Simulation summary

## KAuO2 (potassium aurate) (space group #63), +1.5% biaxial strain in the (001) plane
HSE06 hybrid DFT results
theoretical bandgap: 3.23 eV

## BrCClN2Sr2 (space group #8)
DFT-LDA results
electron effective mass: 0.44 m_0

## LaCu4Pd (space group F-43m)
PET-MAD-S 1.6 (machine-learned potential) results
longitudinal wave velocity of the polycrystalline aggregate: 3.964 km/s
transverse elastic wave velocity in the polycrystal: 1.976 km/s
θD from elastic constants: 266.1 K

## delafossite copper gallium oxide (space group #166)
DFT (PBEsol) results
static k value: 10.4

## Co2GaGe (space group #225), +3% biaxial strain in the (001) plane
WC results
mean density of states in a window of roughly ±0.2 eV centred on EF: 0.463 states/eV per atom
avg. Fermi velocity vF: 4.072 10⁵ m/s
spin polarization near the Fermi level: 25.41 %
largest single-site spin moment (m_max): 0.648 μ_B

## AgCdCuSc (space group #216)
SevenNet-l3i5 (machine-learned potential) results
bulk elastic modulus: 83 GPa

## Br6Li2RbSb (space group #148), -0.8% biaxial strain in the (0001) plane
HSE06 hybrid DFT results
softest optical mode frequency at q = 0 (negative if unstable): 37.96 cm⁻¹

## CCuLa2Pt (space group #123), on the lattice of La2CoCuC
r2SCAN meta-GGA results
theoretical bandgap: 0.00 eV

## SiC (silicon carbide) (space group #156), -3% uniaxial strain along [11-20]
HISS results
theoretical direct band gap: 4.294 eV
strain energy per atom: 15.92 meV per atom
uniaxial stress (tension positive): -17.11 GPa
lab value: unstrained SiC (cubic, F-43m): smallest direct gap = 6.0 eV (300 K)

## H4LuY (space group #129), 2 + 2 superlattice
r2SCAN+D3(BJ)-ATM results
mean atomic volume: 10.9 Å3/atom

## AlGa2N3 (space group #20)
PET-OMat-S (machine-learned potential) results
heat of formation: -0.83 eV per atom

## RhPdZnAl (space group P4mm)
HSE06 hybrid DFT results
softest optical mode frequency at q = 0 (negative if unstable): 122.7 cm⁻¹

## AsGa4P2Sb (space group #82)
r2SCAN meta-GGA results
mean atomic volume: 22.8 Å3/atom

## wurtzite-kesterite silver zinc tin sulfide, +0.75% biaxial strain in the (001) plane
HISS+SOC results
theoretical bandgap: 2.42 eV

## C6NbTa4Ti (space group #156)
PET-MAD-S 1.6 (machine-learned potential) results
modulus of rigidity (Hill average): 150.2 GPa
modulus of elasticity (Hill average): 374.6 GPa
C11: 436.4 GPa
C12: 126.5 GPa
C13: 178.6 GPa
C33: 384.8 GPa

## MnTe (manganese telluride) (space group #119)
MGGAC results
largest single-site spin moment (m_max): 4.459 μ_B
lab value: MnTe (NiAs type, P63/mmc): ordered moment = 5 μB (for Mn)

## S3TeTi2 (space group #156)
r2SCAN+rVV10 results
mean density of states in a window of roughly ±0.2 eV centred on EF: 0.329 states/eV per atom

## LaPtIn3 (space group I4mm)
r2SCAN meta-GGA results
mean atomic volume: 24.9 Å3/atom

## Ga4BAs5 (space group I-4m2), on the lattice of Ga4BP5
HSE06 hybrid DFT results
theoretical bandgap: 1.01 eV

## Al5N2PSbAs (space group Cm)
r2SCAN meta-GGA results
remark: doubtful: it relaxed to a cell whose proportions differ from the given one's by over 8%; without LO-TO splitting
ω_max(Γ): 631 cm⁻¹

## Al2Mg2S2Se3 (space group #164), -3% uniaxial strain along [1-100]
r2SCAN+D3(BJ) results
softest optical mode frequency at q = 0 (negative if unstable): 38.20 cm⁻¹

## IrNd6O12 (space group #148)
SevenNet-0 (machine-learned potential) results
softest optical mode frequency at q = 0 (negative if unstable): 81.58 cm⁻¹

## L12 TiPt3 (space group Pm-3m), at 8 GPa
PET-OMat-S (machine-learned potential) results
softest optical mode frequency at q = 0 (negative if unstable): 111.6 cm⁻¹

## Ga2Se6Sr3 (space group #139)
r2SCAN meta-GGA results
heat of formation: -1.43 eV per atom